| compound | symmetry | system | theory | remark | result |
|---|---|---|---|---|---|
| gas-phase reaction AlH2(acac) → AlH(CH3C(O)CHC(CH2)O) + H2 | - | acac: acetylacetonate | ωB97M(2)//PBE0-D3(BJ) | the same calculation in ωB97M-V missed its lab check on main-group barriers | activation enthalpy at 298 K (one step) 199.4 kJ/mol |
| undercoordinated Si atom with one dangling bond and one bond each to Ge, O and Si in the vicinity of the interface of SiO$_{2}$ with strained Si$_{0.5}$Ge$_{0.5}$(001) lattice-matched to Si | - | 0.7 Å into the Si0.5Ge0.5 from interface 2, total charge 0, reaction: Si• + H2 → Si-H + H | r2SCAN + harmonic transition-state theory | one path at one site in one model; the released atom ends up bonded, not free; only H's modes are counted; no tunnelling; the same calculation in HSE06 missed its lab check | kinetic isotope effect on the forward rate, hydrogen over deuterium (at 125 °C) 4.6; kinetic isotope effect on the forward rate, hydrogen over deuterium (at 400 °C) 2.8; kinetic isotope effect on the reverse rate, hydrogen over deuterium (at 125 °C) 3.8; kinetic isotope effect on the reverse rate, hydrogen over deuterium (at 400 °C) 2.3 |
| surface decomposition of TiCl$_{4}$* to TiCl$_{3}$* + Cl* on the Si termination of TiSi$_{2}$(111) in the C54 phase | - | - | harmonic transition-state theory on RPBE//rev-vdW-DF2 | - | log10 of the backward rate constant in s⁻¹ (300 °C, per site at unit coverages) 8.9; log10 of the reaction probability per collision from the gas (300 °C) -9.7 |
| SiH$_{2}$Cl$_{2}$ on a-Si$_{3}$N$_{4}$ with 4.3 NH$_{2}$ and 4.3 NH per nm² | - | coverage 0.86 per nm², intact | RPBE-D3//r2SCAN+rVV10 | not checked against measurements; one small patch, and a learned potential made the glass; the surface is metastable, as it has a lower form | adsorption energy (negative if bound) -0.88 eV |
| Mo(N(CH$_{3}$)$_{2}$)3 on Si-terminated Mo$_{3}$Si(110) | - | - | rev-vdW-DF2 | this method missed its lab check | formation energy (against Mo(s), CH4(g), NH3(g) and H2(g)) 3.78 eV |
| a-InGaZnO$_{4}$ cooled at a rate of 270 × 10¹² K/s | - | O atom (bonded to 2 Ga and 1 Zn; 2.83 Å from the defect) at an O vacancy holding one H (charge +1; as H on metal; the missing O was bonded to 1 In and 3 Zn; nearest metals Zn at 1.9 Å, Zn at 1.9 Å, Zn at 2.3 Å, In at 2.4 Å and Ga at 3.6 Å) | HSE06 on r2SCAN geometries | such values missed their lab check; a learned potential made the glass; the sign means little, as η is near 1 | quadrupole coupling C_Q of ¹⁷O 2.85 MHz |
| bare Co(0001) | - | C atom (in CH3; bonded to 3 H, and to 3 Co of the surface; one of 2 alike) of reacted Pt(MeCp)Me3 (split into C7H10Pt (on Co) and 2 × CH3 (on Co)), coverage 1.19 per nm² | r2SCAN ΔSCF on r2SCAN+rVV10 geometries | not checked against measurements; other products may be lower | core-level C 1s binding-energy shift (relative to C bonded to 3 H and Pt in gaseous Pt(MeCp)Me3, after adding the adsorbate-free surface's work function) -0.67 eV; initial-state part of the C 1s shift (relative to C bonded to 3 H and Pt in gaseous Pt(MeCp)Me3, after adding the adsorbate-free surface's work function) 1.86 eV; final-state (screening) part of the C 1s shift (relative to C bonded to 3 H and Pt in gaseous Pt(MeCp)Me3, after adding the adsorbate-free surface's work function) -2.53 eV |
| clean monoclinic HfO$_{2}$(-111) | - | ordered monolayer of the phosphonic acid C12H11O3P (R-PO(OH)2 → RPO3H* + H*, R = biphenyl-4-yl, H* on a surface anion), 2.29 molecules per nm², 1 per cell | rev-vdW-DF2 | this kind of calculation missed its lab check | monolayer thickness (from the uncoated surface's top atom to the molecules', not counting H) 6.9 Å |
| amorphous form of Ti$_{35}$Si$_{22}$N$_{43}$ | - | without spin, neighbours within 0.45 Å of the summed covalent radii | r2SCAN | a learned potential made the glass | mean number of Si neighbours of N 1.03; mean number of Ti neighbours of N 3.28; mean number of N neighbours of Si 1.99; mean number of Si neighbours of Si 1.21; mean number of Ti neighbours of Si 4.06; mean number of N neighbours of Ti 4.10 |
| CH$_{3}$I* → CH$_{3}$* + I* on the Mo/N-terminated β-Mo$_{2}$N(001) surface | - | - | r2SCAN+rVV10//rev-vdW-DF2 | not checked against measurements | reaction energy (each species adsorbed separately) -2.25 eV |
| O-vacancy defect in a-In-Ga-Zn-O of metal composition In:Ga:Zn = 2:1:1 (atomic) | - | 32 sampled sites that can trap electrons, Fermi level at the conduction band minimum | HISS | a learned potential made the glass; not checked against measurements | share of sites whose stable charge is 0 56 %; share of sites whose stable charge is +2 44 % |
| H at the Rh(111)/β-Si$_{3}$N$_{4}$(0001) coincidence interface | - | one solute atom per 1.56 nm², matched at 25:3 surface cells, rotated by 30°, Si3N4 strained by 2% and 2% | RPBE | not checked against measurements; an idealized interface, with no sites tried inside the Si3N4 | segregation energy from an interstitial site in bulk Rh (negative if bound) (most stable site) -0.76 eV |
| Ru(acac)(CO) adsorbed on Ru/Si-terminated CsCl-type RuSi(110) | - | acac: acetylacetonate | rev-vdW-DF2 | - | Ru-C bond length within the adsorbate 1.99 Å |
| carbon (C) | Fd-3m, cubic | substitutional S atom, charge 0, atom: S with 4 C at 1.71 to 1.74 Å, part of the defect | HSE06 ΔSCF on r2SCAN geometries | such values missed their lab check, which had only other elements | core-level S 2p binding-energy shift (relative to S on C's site at charge +2) -5.30 eV |
| Mn(EtCp)2 adsorbed on α-cristobalite SiO2(101) with 4.9 single silanols per nm² | - | coverage 0.61 per nm², intact | RPBE-D3//r2SCAN+rVV10 | the same calculation in r2SCAN+rVV10 missed its lab check | adsorption energy (negative if bound) -0.96 eV |
| clean Cu(111) | - | ordered monolayer of the sulfonic acid C6H6O3S (R-SO3H → RSO3* + ½ H2, R = phenyl), 4.55 molecules per nm², 2 per cell | rev-vdW-DF2 | not checked against measurements | reaction energy per molecule (from the uncoated surface and the gas, negative if favourable) -1.25 eV; reaction energy per area (from the uncoated surface and the gas, negative if favourable) -5.7 eV/nm²; work function of the uncoated surface 5.07 eV |
| unimolecular decomposition MoF$_{4}$Cl$_{2}$⁻ → Cl + MoF$_{4}$Cl⁻ in vacuum | - | - | ωB97M-V//ωB97X-D3(BJ) | not checked against measurements | dissociation energy at 0 K 2.64 eV |
| wurtzite Al0.75Sc0.25N with Ga on 16.7% of the cation sites | - | (0001) film at -2% biaxial strain, one quasi-random Al28Sc12Ga8N48 cell | r2SCAN+rVV10 | - | volume per cation site 22.30 Å³; c/a ratio 1.627; mean internal parameter u 0.3799; mean in-plane stress (positive if tensile) -7.5 GPa |
| acid-mediated hydrolysis of the boron–fluorine bond of the [B(OH)$_{3}$–F]⁻ ion by H$_{3}$O⁺ in aqueous medium | - | 3 further explicit waters, etchant at 1 mol/L, dissociative path | PBE0-D3(BJ)/SMD//B3LYP-D4 | this method missed its lab check | Gibbs energy barrier at 25 °C (largest rise from the reactants or any minimum reached first) 41.1 kJ/mol; log10 of the Eyring rate per bond in s⁻¹ (25 °C, 1 mol/L of etchant) 5.6 |
| reaction of Ga(CH$_{3}$)$_{3}$ with HCl to form Ga(CH$_{3}$)$_{2}$Cl and CH$_{4}$ in the gas phase | - | - | CCSD(T)//ωB97X-D3(BJ) | the same calculation in ωB97M-V missed its lab check on activation energies; its basis overbinds saddles with such heavy atoms, so the barrier is probably too low | activation enthalpy at 298 K (from separated reactants, singlet path) 20.1 kJ/mol |
| CH$_{3}$CH$_{2}$CH$_{2}$CH$_{2}$ surface species on a CoSi$_{2}$(111) slab with silicon termination | - | - | rev-vdW-DF2 | - | shortest bond from adsorbate C to surface Si 1.92 Å; C-C bond length within the adsorbate 1.53 Å |
| O$_{3}$/Ru(0001), clean surface | - | coverage 0.99 per nm², reacted: split into 3 × O (on Ru), 2 O-O bonds opened | r2SCAN+rVV10 | - | shortest bond from adsorbate O to surface Ru 1.96 Å |
| copper dialuminide (CuAl$_{2}$) | I4/mcm, tetragonal | free-standing 2.83 nm thick (110) film, 27 atomic layers, both faces Al-terminated and cut 0.77 Å above the next Cu layer, 300 K, current along [1-1-1] | RPBE on rescaled r2SCAN geometries | not checked against measurements | ballistic conductance per width (Fermi level shifted by -0.2 eV) 31.9 G₀/nm; ballistic conductance per width (Fermi level shifted by -0.1 eV) 32.0 G₀/nm; ballistic conductance per width (Fermi level shifted by +0.1 eV) 31.3 G₀/nm; ballistic conductance per width (Fermi level shifted by +0.2 eV) 30.2 G₀/nm |
| Zr-substituted ZnO (P63mc, Zn-site dopant fraction 1.39%, dopant density 5.9×10²⁰ cm⁻³) | - | periodic array of neutral dopants, at the undoped r2SCAN lattice, site symmetry 3m | r2SCAN | not checked against measurements | mean nearest-neighbor distance of Zr 1.985 Å; shortest nearest-neighbor distance of Zr 1.983 Å; longest nearest-neighbor distance of Zr 1.992 Å; displacement of Zr from the lattice site 0.11 Å; mean nearest-neighbor distance of the replaced atom in the undoped host 1.973 Å |